With ωB97M-V/C-PCM//B3LYP-D4 with no outer waters, we obtain for the aqueous reaction [Ce(H<sub>2</sub>O)<sub>8</sub>]3+ + C<sub>2</sub>H<sub>4</sub>O<sub>7</sub>P<sub>2</sub>4- ⇄ [Ce(C<sub>2</sub>H<sub>4</sub>O<sub>7</sub>P<sub>2</sub>)(H<sub>2</sub>O)<sub>4</sub>]- + 4 H<sub>2</sub>O (ligand, in any protonation state: 1-hydroxyethane-1,1-diphosphonate) (remark: the same calculation in ωB97M-V/SMD missed its lab check) a log₁₀ K<sub>bind</sub> (25 °C) of 50.7. Calculations on the reaction Mo(PhEt)* + O* → Mo(cyclo[C(CHCH3)CHCHCHCHCH])* + OH* on Mo(321) (PhEt: ethylbenzene) with harmonic transition-state theory on r2SCAN+rVV10//rev-vdW-DF2 (remark: the same calculation in rev-vdW-DF2 missed its lab check on barriers; an adsorbate's ring lies on the surface, and has nearly left its metal) yield a log10 of the forward rate constant in site⁻¹ s⁻¹ at 200 °C and unit coverages of -4.5, a log10 of the forward rate constant in site⁻¹ s⁻¹ at 300 °C and unit coverages of -1.4 and a log10 of the forward rate constant in site⁻¹ s⁻¹ at 400 °C and unit coverages of 0.8. With r²SCAN, we obtain for an O atom (bonded to 4 In; 3.89 Å from the defect) at an O vacancy holding one H (charge +1; as H on metal; the missing O was bonded to 4 In; nearest metals In at 2.1 Å, In at 2.2 Å, In at 2.4 Å, In at 2.8 Å and Zn at 3.7 Å) in non-crystalline In-Zn oxide of metal composition In:Zn = 2:1 (remark: not checked against measurements; a learned potential made the glass; the structure isn't a minimum in HSE06; without the cell's charged background, about 0.2 eV higher per unit of positive charge; with the core hole its sign may differ) an initial-state O 1s core-level binding energy shift relative to the O average in the defect-free film of -0.13 eV and an initial-state contribution to the O 1s binding energy shift, referenced to the same atom with no defect present of 0.11 eV. Calculations on O at the Σ9 (221)[1-10] symmetric tilt grain boundary in fcc Ir (substituting for Ir, 1.13 solute atoms per nm²) with LAK + Landauer transport (remark: the same calculation in r2SCAN missed its lab check on pure metals' clean boundaries; may not be converged) yield a Δγ<sub>GB</sub> (specific resistance change from the clean GB) of 0.057 fΩ m², an areal resistance of 0.731 fΩ m², a mean electron reflection probability of 58.4 % and a G/A (Landauer) of 0.7992 ×10¹⁵ S/m².